Relaxed structures from a DFT study of these cases:
- a Si vacancy with added 3 H near the interface of nitrided SiO2 on 4H-SiC(11-20)
- a Si vacancy near the interface of nitrided SiO2 on 4H-SiC(11-20)

They can include metastable forms and reference structures, such as a clean host or a free molecule. Learned potentials proposed many of the starting structures, and made any amorphous part.

A periodic cell (C68H7N12O60Si106, charge -1), relaxed in r2SCAN:
253
Lattice="10.6618 0 0 0 10.0772 0 0.2082 1.0451 27.3764" pbc="T T T"
Si 2.636 0.173 0.603
C 2.724 2.134 0.562
Si 0.948 2.885 0.639
Si 8.016 0.405 0.731
Si 9.951 5.389 0.685
Si 6.198 7.82 0.714
C 6.303 9.693 0.701
Si 6.267 2.857 0.785
Si 4.588 5.29 0.78
Si 0.936 7.844 0.775
N 1.005 9.608 0.849
N 7.853 2.156 0.907
N 0.877 4.648 0.851
N 6.213 4.61 0.895
N 4.623 7.043 0.903
N 10.009 7.141 0.896
C 0.041 2.132 2.132
C 8.934 4.672 2.123
C 3.619 9.663 2.127
Si 0.076 0.243 2.174
Si 5.376 0.267 2.203
C 5.347 2.151 2.244
Si 3.583 2.749 2.206
Si 8.911 2.781 2.179
C 3.583 4.646 2.218
Si 1.819 5.277 2.207
Si 7.164 5.288 2.2
C 1.875 7.158 2.22
C 7.205 7.176 2.15
Si 3.646 7.757 2.211
Si 8.98 7.803 2.184
C 8.963 9.705 2.156
Si 2.719 0.223 3.716
Si 8.069 0.253 3.74
C 2.694 2.123 3.726
C 8.064 2.156 3.749
Si 0.918 2.757 3.727
C 0.935 4.65 3.747
Si 9.822 5.288 3.731
C 9.831 7.189 3.748
Si 6.298 7.803 3.736
C 0.938 9.692 3.739
C 6.286 9.696 3.727
Si 6.271 2.772 3.767
C 6.285 4.666 3.757
Si 4.495 5.279 3.766
C 4.517 7.18 3.764
Si 0.958 7.798 3.759
Si 0.061 0.244 5.289
Si 5.394 0.244 5.278
C 0.05 2.139 5.275
C 5.381 2.14 5.287
Si 3.6 2.756 5.281
Si 8.938 2.767 5.295
C 3.605 4.646 5.288
C 8.94 4.656 5.272
Si 1.827 5.278 5.29
Si 7.164 5.288 5.294
C 1.841 7.176 5.287
C 7.176 7.183 5.271
Si 3.62 7.802 5.296
Si 8.95 7.805 5.291
C 3.614 9.691 5.263
C 8.945 9.694 5.278
C 2.716 2.138 6.818
C 8.048 2.143 6.828
Si 0.941 2.763 6.823
Si 6.27 2.767 6.829
C 0.943 4.651 6.822
C 6.275 4.655 6.823
Si 4.497 5.283 6.832
Si 9.832 5.286 6.823
C 4.504 7.179 6.825
C 9.837 7.18 6.819
Si 0.952 7.802 6.829
Si 6.28 7.804 6.815
C 0.947 9.691 6.826
C 6.277 9.693 6.81
Si 2.723 10.321 6.822
Si 8.054 10.325 6.827
C 7.17 7.184 8.335
C 5.381 2.14 8.352
C 10.714 2.139 8.357
Si 3.606 2.766 8.37
Si 8.938 2.764 8.376
C 3.61 4.654 8.359
C 8.941 4.653 8.357
Si 1.835 5.285 8.366
Si 7.165 5.29 8.365
C 1.842 7.179 8.352
Si 3.618 7.803 8.377
Si 8.945 7.802 8.362
C 3.61 9.694 8.357
C 8.943 9.693 8.36
Si 5.388 10.323 8.357
Si 10.72 10.323 8.379
C 2.713 2.141 9.908
C 8.045 2.14 9.912
Si 0.938 2.762 9.907
Si 6.267 2.775 9.891
C 0.945 4.649 9.895
C 6.279 4.651 9.889
Si 4.504 5.292 9.906
Si 9.832 5.282 9.904
C 4.511 7.185 9.902
C 9.844 7.178 9.883
Si 0.957 7.799 9.898
Si 6.284 7.802 9.885
C 0.946 9.691 9.919
C 6.276 9.696 9.885
Si 2.724 10.32 9.917
Si 8.053 10.322 9.911
C 7.241 7.139 11.335
C 10.712 2.132 11.44
C 5.379 2.183 11.415
C 8.94 4.634 11.442
C 3.625 4.667 11.43
Si 1.846 5.29 11.431
Si 7.166 5.276 11.436
C 1.839 7.19 11.407
Si 8.975 7.802 11.433
C 8.941 9.695 11.45
Si 5.383 10.367 11.407
Si 8.93 2.749 11.468
Si 3.595 2.792 11.453
Si 3.659 7.791 11.498
C 3.611 9.71 11.451
Si 10.721 10.312 11.481
H 6.658 7.437 12.207
C 8.03 2.139 13.046
C 2.673 2.162 13.032
Si 0.903 2.737 13.008
Si 6.253 2.803 12.984
C 0.94 4.64 12.975
C 6.283 4.687 13.019
Si 9.852 5.288 12.958
Si 4.489 5.37 12.995
C 4.468 7.169 13
C 9.883 7.174 12.963
Si 0.999 7.788 12.984
H 6.048 8.791 13.04
C 6.269 9.862 12.955
Si 8.068 10.304 13.023
Si 2.711 10.35 13.001
C 0.954 9.684 13.074
N 10.591 2.007 14.322
N 5.221 2.207 14.279
N 3.497 4.65 14.313
N 1.963 7.136 14.295
Si 1.897 5.395 14.414
H 6.579 7.571 14.403
Si 3.601 7.821 14.425
N 9.018 9.579 14.365
Si 5.32 10.532 14.385
Si 9.012 2.768 14.536
Si 3.637 2.917 14.463
Si 7.261 5.336 14.502
Si 8.992 7.812 14.483
C 3.647 9.709 14.48
C 9.028 4.663 14.557
N 7.44 7.06 14.555
Si 10.609 10.334 14.556
H 3.115 10.048 15.379
O 6.324 10.129 15.589
O 0.96 5.091 15.742
O 9.811 7.118 15.748
H 8.436 2.268 15.805
O 6.447 4.799 15.809
Si 10.036 5.494 15.913
O 4.179 7.339 15.891
O 3.126 2.532 15.991
O 0.45 9.911 16.084
O 4.141 4.681 17.151
Si 5.734 5.018 17.218
Si 6.394 10.011 17.163
Si 3.32 3.317 17.405
O 9.557 5.054 17.407
Si 4.646 7.581 17.402
O 5.158 9.097 17.649
O 7.786 9.341 17.58
O 5.854 6.545 17.723
Si 0.539 9.964 17.709
O 6.414 1.398 17.802
O 0.391 1.429 18.147
O 1.894 3.574 18.098
O 6.383 3.995 18.288
O 1.962 9.424 18.266
O 4.203 2.483 18.501
O 3.45 7.322 18.468
O 10.088 9.137 18.576
Si 5.808 2.553 18.723
Si 0.941 2.654 19.02
Si 9.881 5.015 18.982
Si 8.532 9.28 19
O 0.445 6.033 19.319
Si 2.76 8.496 19.329
O 10.319 3.531 19.458
O 7.896 8.021 19.794
O 8.627 5.488 19.908
O 8.264 10.582 19.945
O 3.943 9.316 20.066
O 6.277 2.311 20.239
O 1.812 2.151 20.287
O 1.802 7.899 20.499
Si 0.671 6.783 20.736
Si 8.442 6.863 20.762
Si 7.201 1.195 20.96
O 9.91 7.398 21.231
Si 4.562 9.772 21.477
O 6.15 10.133 21.471
Si 2.354 1.826 21.754
O 3.748 1.032 21.858
O 1.046 5.71 21.902
O 7.475 6.627 22.031
O 8.055 1.958 22.115
O 1.178 0.967 22.48
O 4.303 8.576 22.537
O 2.65 3.16 22.632
O 9.69 4.111 22.641
O 7.01 4.219 22.935
Si 8.332 3.273 23.029
Si 0.187 5.153 23.16
Si 6.849 5.796 23.287
O 5.311 6.303 23.553
Si 4.943 7.88 23.841
O 10.182 6.363 23.971
O 6.396 8.531 24.056
Si 1.027 10.839 24.075
Si 2.318 3.389 24.198
O 1.206 4.542 24.247
O 10.139 10.715 24.443
O 1.917 9.584 24.526
O 8.591 2.786 24.561
O 7.694 5.983 24.666
O 1.65 2.057 24.826
O 8.889 8.259 25.045
O 7.563 10.524 25.009
O 3.605 3.746 25.09
Si 9.101 6.659 25.115
O 4.013 8.219 25.136
Si 8.897 1.334 25.194
Si 7.434 8.935 25.198
Si 2.857 9.171 25.775
Si 4.045 3.996 26.623
O 9.54 6.126 26.578
O 6.908 8.403 26.622
O 3.398 10.492 26.614
O 9.169 1.321 26.779
O 5.598 3.478 26.828
H 0.415 3.621 26.779
O 4.115 5.625 26.843
O 1.89 8.368 26.796
H 5.972 11.086 27.188

A periodic cell (C68H7N12O60Si106, charge -1), relaxed in r2SCAN:
253
Lattice="10.6618 0 0 0 10.0772 0 0.2082 1.0451 27.3764" pbc="T T T"
Si 2.639 0.174 0.603
C 2.727 2.136 0.563
Si 0.951 2.886 0.64
Si 8.019 0.406 0.732
Si 9.954 5.391 0.686
Si 6.201 7.821 0.715
C 6.306 9.695 0.702
Si 6.271 2.859 0.785
Si 4.591 5.292 0.781
Si 0.939 7.846 0.776
N 1.009 9.61 0.849
N 7.857 2.157 0.907
N 0.88 4.65 0.852
N 6.216 4.612 0.896
N 4.626 7.044 0.905
N 10.013 7.142 0.897
C 0.044 2.133 2.132
C 8.938 4.673 2.124
C 3.622 9.665 2.128
Si 0.08 0.244 2.174
Si 5.38 0.269 2.204
C 5.351 2.152 2.244
Si 3.586 2.751 2.207
Si 8.915 2.783 2.18
C 3.587 4.648 2.22
Si 1.823 5.278 2.207
Si 7.168 5.29 2.201
C 1.878 7.16 2.22
C 7.209 7.177 2.15
Si 3.65 7.759 2.212
Si 8.984 7.805 2.184
C 8.966 9.707 2.157
Si 2.723 0.225 3.717
Si 8.073 0.255 3.74
C 2.697 2.125 3.726
C 8.067 2.158 3.75
Si 0.922 2.758 3.728
C 0.939 4.651 3.748
Si 9.825 5.289 3.732
C 9.835 7.191 3.747
Si 6.303 7.806 3.736
C 0.942 9.693 3.739
C 6.29 9.698 3.727
Si 6.274 2.774 3.767
C 6.289 4.667 3.758
Si 4.498 5.281 3.767
C 4.521 7.182 3.765
Si 0.962 7.8 3.759
Si 0.064 0.246 5.288
Si 5.398 0.246 5.279
C 0.053 2.14 5.275
C 5.385 2.142 5.287
Si 3.603 2.758 5.281
Si 8.942 2.768 5.296
C 3.608 4.648 5.29
C 8.943 4.658 5.273
Si 1.831 5.28 5.291
Si 7.168 5.29 5.295
C 1.846 7.177 5.286
C 7.18 7.185 5.271
Si 3.625 7.804 5.296
Si 8.954 7.807 5.289
C 3.618 9.693 5.263
C 8.949 9.696 5.277
C 2.72 2.141 6.819
C 8.052 2.145 6.828
Si 0.944 2.764 6.824
Si 6.274 2.768 6.83
C 0.946 4.653 6.823
C 6.279 4.657 6.825
Si 4.502 5.284 6.833
Si 9.834 5.287 6.824
C 4.51 7.181 6.826
C 9.842 7.182 6.817
Si 0.957 7.804 6.827
Si 6.286 7.808 6.814
C 0.952 9.693 6.825
C 6.281 9.695 6.811
Si 2.728 10.324 6.822
Si 8.058 10.327 6.827
C 1.851 7.18 8.349
C 7.175 7.184 8.335
C 5.385 2.144 8.352
C 10.716 2.14 8.356
Si 3.611 2.766 8.371
Si 8.938 2.764 8.378
C 3.614 4.656 8.362
C 8.943 4.654 8.356
Si 1.838 5.285 8.365
Si 7.168 5.292 8.368
Si 3.625 7.807 8.372
Si 8.951 7.806 8.358
C 3.616 9.696 8.357
C 8.948 9.695 8.358
Si 5.395 10.327 8.362
Si 10.723 10.323 8.377
C 2.715 2.143 9.905
C 8.047 2.142 9.913
Si 0.939 2.758 9.906
Si 6.266 2.773 9.899
C 0.945 4.648 9.893
C 6.282 4.658 9.896
Si 4.508 5.29 9.908
Si 9.831 5.282 9.903
C 4.516 7.188 9.908
C 9.859 7.177 9.873
Si 0.96 7.803 9.887
Si 6.296 7.815 9.883
C 0.952 9.692 9.917
C 6.282 9.698 9.881
Si 2.73 10.325 9.916
Si 8.056 10.323 9.914
C 7.255 7.149 11.33
C 10.716 2.132 11.438
C 5.375 2.176 11.409
C 8.937 4.639 11.442
C 3.619 4.663 11.433
Si 1.838 5.277 11.429
Si 7.164 5.286 11.447
C 1.837 7.183 11.407
Si 3.613 7.817 11.448
Si 8.99 7.81 11.414
C 3.612 9.71 11.45
C 8.946 9.696 11.445
Si 8.931 2.75 11.475
Si 3.602 2.776 11.452
Si 5.425 10.329 11.455
Si 10.716 10.313 11.479
H 6.813 7.624 12.204
C 6.289 9.824 12.944
C 8.05 2.149 13.047
C 2.675 2.154 13.033
Si 0.903 2.727 13.007
Si 6.256 2.763 12.989
C 0.935 4.633 12.972
C 6.278 4.686 13.028
Si 4.481 5.294 13.002
Si 9.847 5.289 12.957
C 4.422 7.154 13.018
C 9.883 7.174 12.953
H 5.416 7.592 13.007
Si 0.987 7.791 12.973
Si 2.712 10.345 13
Si 8.023 10.287 13.019
C 0.954 9.681 13.074
N 10.599 2.012 14.327
N 5.223 2.18 14.287
N 3.491 4.629 14.317
N 1.971 7.11 14.264
Si 5.367 10.464 14.329
Si 1.889 5.367 14.409
N 9.022 9.583 14.363
Si 9.015 2.773 14.531
Si 3.649 2.881 14.471
Si 7.258 5.349 14.511
H 6.652 7.684 14.486
Si 3.542 7.845 14.486
Si 9.005 7.824 14.48
C 3.645 9.706 14.482
C 9.026 4.676 14.56
N 7.452 7.071 14.566
Si 10.602 10.338 14.555
H 3.14 10.086 15.38
O 6.318 10.116 15.597
O 0.961 5.089 15.743
O 9.841 7.13 15.738
H 8.444 2.279 15.806
O 6.442 4.812 15.814
Si 10.037 5.504 15.912
O 4.172 7.335 15.907
O 3.119 2.525 15.999
O 0.455 9.913 16.084
O 4.138 4.678 17.152
Si 5.729 5.016 17.225
Si 6.388 10.012 17.164
Si 3.318 3.312 17.41
O 9.558 5.071 17.407
Si 4.645 7.582 17.425
O 7.778 9.339 17.588
O 5.848 6.542 17.735
O 5.153 9.097 17.662
Si 0.536 9.965 17.708
O 6.411 1.396 17.811
O 0.389 1.43 18.15
O 1.892 3.576 18.101
O 6.381 3.993 18.292
O 1.958 9.422 18.268
O 4.2 2.484 18.509
O 3.443 7.321 18.481
O 10.084 9.14 18.576
Si 5.806 2.551 18.728
Si 0.937 2.656 19.022
Si 9.88 5.022 18.983
Si 8.529 9.283 19.004
O 0.445 6.036 19.325
Si 2.752 8.5 19.338
O 10.314 3.535 19.454
O 7.894 8.025 19.802
O 8.625 5.492 19.909
O 8.264 10.585 19.95
O 3.937 9.319 20.072
O 6.276 2.314 20.246
O 1.807 2.155 20.29
O 1.796 7.905 20.509
Si 0.669 6.784 20.744
Si 8.44 6.864 20.767
Si 7.2 1.197 20.964
O 9.908 7.397 21.239
Si 4.561 9.776 21.481
O 6.148 10.135 21.473
Si 2.352 1.83 21.756
O 3.748 1.036 21.86
O 1.047 5.71 21.907
O 7.472 6.625 22.034
O 8.054 1.958 22.121
O 1.178 0.968 22.482
O 4.302 8.579 22.541
O 2.649 3.164 22.634
O 9.689 4.112 22.643
O 7.009 4.218 22.941
Si 8.331 3.273 23.033
Si 0.186 5.152 23.163
Si 6.847 5.796 23.291
O 5.31 6.304 23.556
Si 4.944 7.881 23.843
O 10.181 6.363 23.974
O 6.398 8.532 24.056
Si 1.03 10.84 24.077
Si 2.319 3.39 24.201
O 1.204 4.54 24.252
O 10.141 10.715 24.445
O 1.92 9.585 24.527
O 8.593 2.787 24.565
O 7.694 5.984 24.67
O 1.653 2.057 24.829
O 8.89 8.26 25.046
O 7.565 10.525 25.01
O 3.606 3.749 25.091
Si 9.101 6.66 25.118
O 4.016 8.221 25.139
Si 8.9 1.335 25.195
Si 7.436 8.936 25.198
Si 2.86 9.173 25.776
Si 4.048 3.998 26.624
O 9.542 6.127 26.581
O 6.91 8.404 26.622
O 3.401 10.494 26.615
O 9.172 1.321 26.78
O 5.601 3.48 26.829
H 0.418 3.622 26.78
O 4.118 5.627 26.844
O 1.893 8.37 26.797
H 5.975 11.087 27.188

A periodic cell (C68H7N12O60Si106, net moment 1 μB), relaxed in r2SCAN:
253
Lattice="10.6618 0 0 0 10.0772 0 0.2082 1.0451 27.3764" pbc="T T T"
Si 2.633 0.173 0.595
C 2.722 2.134 0.558
Si 0.947 2.884 0.632
Si 8.014 0.404 0.724
Si 9.949 5.389 0.678
Si 6.195 7.82 0.707
C 6.301 9.693 0.698
Si 6.266 2.857 0.778
N 0.874 4.647 0.848
Si 4.586 5.29 0.773
Si 0.933 7.845 0.769
N 1.003 9.608 0.846
N 7.852 2.155 0.905
N 6.21 4.61 0.892
N 4.621 7.042 0.902
N 10.007 7.14 0.895
C 0.039 2.131 2.128
C 8.932 4.671 2.12
C 7.202 7.175 2.148
C 3.616 9.663 2.124
Si 0.073 0.243 2.167
Si 5.373 0.267 2.196
C 5.346 2.15 2.241
Si 3.581 2.748 2.198
Si 8.91 2.781 2.172
C 3.581 4.646 2.215
Si 1.817 5.277 2.199
Si 7.163 5.288 2.193
C 1.872 7.158 2.217
Si 3.643 7.757 2.204
Si 8.977 7.803 2.177
C 8.96 9.704 2.154
Si 2.717 0.223 3.707
Si 8.067 0.252 3.732
C 2.692 2.122 3.723
C 8.062 2.155 3.747
Si 0.917 2.756 3.719
C 0.933 4.649 3.743
Si 9.82 5.287 3.723
C 9.828 7.188 3.745
Si 6.296 7.803 3.728
C 0.936 9.691 3.736
C 6.284 9.695 3.725
Si 6.269 2.771 3.759
C 6.283 4.665 3.754
Si 4.492 5.278 3.757
C 4.515 7.179 3.761
Si 0.955 7.798 3.751
Si 0.058 0.244 5.279
Si 5.392 0.244 5.269
C 0.048 2.138 5.272
C 5.379 2.139 5.285
Si 3.598 2.755 5.271
Si 8.937 2.766 5.286
C 3.602 4.645 5.285
C 8.938 4.655 5.27
Si 1.825 5.277 5.281
Si 7.162 5.287 5.285
C 1.839 7.175 5.283
C 7.173 7.182 5.27
Si 3.618 7.801 5.286
Si 8.947 7.805 5.282
C 3.612 9.69 5.26
C 8.943 9.693 5.276
C 2.715 2.138 6.816
C 8.047 2.142 6.826
Si 0.939 2.762 6.813
Si 6.269 2.765 6.821
C 0.941 4.65 6.819
C 6.273 4.654 6.821
Si 4.496 5.281 6.821
Si 9.829 5.285 6.814
C 4.502 7.178 6.822
C 9.834 7.179 6.818
Si 0.948 7.801 6.817
Si 6.279 7.804 6.806
C 0.944 9.69 6.823
C 6.275 9.691 6.809
Si 2.72 10.321 6.81
Si 8.052 10.324 6.818
C 1.839 7.177 8.347
C 7.167 7.181 8.338
Si 5.386 10.323 8.347
C 5.38 2.139 8.352
C 10.713 2.138 8.355
Si 3.605 2.764 8.36
Si 8.936 2.762 8.367
C 3.608 4.653 8.357
C 8.939 4.652 8.354
Si 1.832 5.282 8.354
Si 7.164 5.287 8.354
Si 3.614 7.803 8.357
Si 8.943 7.802 8.353
C 3.608 9.693 8.354
C 8.941 9.691 8.359
Si 10.717 10.322 8.367
C 2.712 2.14 9.906
C 8.045 2.139 9.911
Si 0.934 2.758 9.898
Si 6.267 2.77 9.885
C 0.942 4.647 9.89
C 6.277 4.649 9.888
Si 4.503 5.284 9.893
Si 9.828 5.278 9.895
C 4.509 7.183 9.897
C 9.84 7.175 9.883
Si 0.947 7.801 9.878
Si 6.284 7.806 9.877
C 0.943 9.69 9.917
C 6.275 9.695 9.884
Si 2.719 10.324 9.901
Si 8.054 10.322 9.904
C 7.228 7.137 11.341
C 10.713 2.131 11.439
C 5.381 2.177 11.421
Si 3.593 2.776 11.447
C 8.94 4.633 11.442
C 3.621 4.658 11.426
Si 1.838 5.276 11.419
Si 7.168 5.271 11.423
C 1.832 7.184 11.401
Si 3.616 7.818 11.426
Si 8.974 7.803 11.427
C 3.608 9.712 11.447
Si 5.388 10.359 11.403
Si 8.93 2.747 11.462
C 8.938 9.694 11.452
Si 10.718 10.312 11.474
H 6.718 7.449 12.249
C 8.031 2.143 13.048
C 2.676 2.157 13.036
Si 0.902 2.731 13.004
Si 6.257 2.797 12.985
C 0.943 4.637 12.97
C 6.286 4.697 13.02
Si 4.483 5.289 12.99
Si 9.852 5.284 12.955
C 4.34 7.129 13.004
C 9.882 7.171 12.963
Si 0.996 7.795 12.968
C 6.267 9.852 12.962
Si 8.076 10.307 13.026
Si 2.707 10.351 12.998
H 6.135 8.777 13.099
C 0.955 9.682 13.076
N 10.593 2.013 14.323
N 5.232 2.2 14.288
N 3.504 4.631 14.315
N 2.014 7.118 14.252
Si 1.904 5.37 14.404
N 9.025 9.586 14.369
Si 5.332 10.53 14.397
Si 9.014 2.774 14.54
Si 3.639 2.893 14.477
Si 7.267 5.354 14.508
N 7.449 7.086 14.545
Si 9.016 7.822 14.488
Si 3.587 7.866 14.504
C 3.646 9.727 14.491
C 9.03 4.674 14.556
Si 10.614 10.342 14.567
H 6.685 7.613 14.947
H 3.119 10.086 15.386
O 6.317 10.075 15.594
O 0.972 5.107 15.733
O 9.857 7.138 15.743
H 8.437 2.276 15.809
O 6.434 4.851 15.806
Si 10.045 5.508 15.919
O 4.224 7.36 15.912
O 3.131 2.528 16
O 0.466 9.91 16.082
O 4.142 4.686 17.147
Si 5.732 5.027 17.232
Si 6.402 10.017 17.179
Si 3.324 3.32 17.419
O 9.563 5.067 17.403
Si 4.656 7.595 17.453
O 7.793 9.345 17.581
O 5.86 6.552 17.744
O 5.166 9.111 17.68
Si 0.544 9.967 17.716
O 6.417 1.422 17.764
O 0.395 1.435 18.136
O 1.894 3.577 18.096
O 6.394 3.998 18.278
O 1.968 9.424 18.263
O 4.213 2.489 18.503
O 3.44 7.326 18.478
O 10.092 9.137 18.57
Si 5.82 2.556 18.721
Si 0.941 2.655 19.023
Si 9.88 5.02 18.987
Si 8.538 9.277 19.009
O 0.444 6.036 19.322
Si 2.75 8.503 19.348
O 10.314 3.531 19.446
O 7.893 8.016 19.785
O 8.619 5.488 19.9
O 8.268 10.58 19.944
O 3.94 9.316 20.072
O 6.293 2.305 20.228
O 1.813 2.149 20.282
O 1.787 7.907 20.506
Si 0.662 6.782 20.746
Si 8.433 6.859 20.765
Si 7.208 1.191 20.967
O 9.9 7.397 21.23
Si 4.562 9.776 21.485
O 6.151 10.132 21.466
Si 2.353 1.828 21.755
O 3.753 1.041 21.851
O 1.042 5.708 21.903
O 7.461 6.623 22.025
O 8.058 1.957 22.117
O 1.18 0.962 22.474
O 4.299 8.579 22.541
O 2.643 3.165 22.626
O 9.687 4.111 22.638
O 7.007 4.215 22.932
Si 8.33 3.274 23.033
Si 0.183 5.15 23.164
Si 6.84 5.792 23.287
O 5.304 6.301 23.552
Si 4.941 7.877 23.843
O 10.178 6.363 23.969
O 6.394 8.529 24.052
Si 1.026 10.836 24.071
Si 2.315 3.388 24.196
O 1.202 4.54 24.25
O 10.137 10.714 24.436
O 1.915 9.58 24.522
O 8.59 2.787 24.563
O 7.69 5.982 24.663
O 1.65 2.053 24.82
O 8.887 8.259 25.043
O 7.561 10.524 25.007
O 3.604 3.744 25.084
Si 9.097 6.659 25.112
O 4.012 8.217 25.138
Si 8.897 1.332 25.19
Si 7.432 8.935 25.193
Si 2.854 9.169 25.771
Si 4.044 3.995 26.616
O 9.535 6.124 26.576
O 6.906 8.401 26.619
O 3.395 10.49 26.612
O 9.17 1.318 26.777
O 5.597 3.477 26.825
H 0.41 3.618 26.775
O 4.112 5.624 26.839
O 1.888 8.367 26.794
H 5.97 11.085 27.183
